First-principles data

When Li4OBr2 (I4/mmm) (uniaxial strain ε = +0.75% along [110]) is calculated with LAK, the E_strain is 0.158 meV per atom and the uniaxial stress σ (positive in tension) is 0.460 GPa. When beta-lead dioxide (+0.5% (110) biaxial strain) is calculated with LDA, the E_strain is 0.825 meV per atom and the half-trace of the in-plane stress tensor (compression negative) is 1.966 GPa. When Pb3Sn2S2Se3 (R3m) (-1.5% biaxial strain in the (11-20) plane, other dimensions held) is calculated with HSE06, the E_strain is 3.463 meV per atom and the half-trace of the in-plane stress tensor (compression negative) is -1.656 GPa. When yavapaiite-type BaHfP2O8 (uniaxial strain ε = -1.5% along [001]) is calculated with PBEsol, the E_strain is 0.938 meV per atom and the uniaxial stress σ (positive in tension) is -1.335 GPa. We ran r²SCAN+D3(BJ) on Na2PtI6 (R-3) (-3% uniaxial strain along [11-20]) and found that its E_strain is 2.213 meV per atom and its uniaxial stress σ (positive in tension) is -0.675 GPa. When TiRuAl2 (F-43m) (-1.2% (001) biaxial strain) is calculated with r²SCAN, the E_strain is 1.456 meV per atom and the half-trace of the in-plane stress tensor (compression negative) is -1.282 GPa. When ordered ZnS0.5Se0.5 (I-42d) (-0.5% (110) biaxial strain) is calculated with r²SCAN-L, the E_strain is 0.519 meV per atom and the half-trace of the in-plane stress tensor (compression negative) is -0.631 GPa. We ran r²SCAN+D3(BJ) on tetragonal KN3 (I4/mcm) (-3% uniaxial strain along [100], other dimensions held) and found that its E_strain is 3.141 meV per atom and its uniaxial stress σ (positive in tension) is -1.860 GPa. We ran PET-OMat-S (machine-learned potential) on C49 HfSi2 (Cmcm) (+1.5% biaxial strain in the (010) plane, other dimensions held) and found that its E_strain is 7.464 meV per atom and its half-trace of the in-plane stress tensor (compression negative) is 4.682 GPa. We ran PET-OMat-S (machine-learned potential) on ZnO (F-43m) (+2.25% shear strain between [001] and [110]) and found that its E_strain is 1.287 meV per atom and its shearing stress is 1.458 GPa. We ran MS1 on RbPBr6 (C2/m) ((001) in-plane biaxial strain of +3%, no out-of-plane cell relaxation) and found that its E_strain is 1.726 meV per atom and its half-trace of the in-plane stress tensor (compression negative) is 0.300 GPa. When SnGeO2 (P4/nmm) (+1% uniaxial strain along [100]) is calculated with rVV10, the E_strain is 0.032 meV per atom and the uniaxial stress σ (positive in tension) is 0.061 GPa.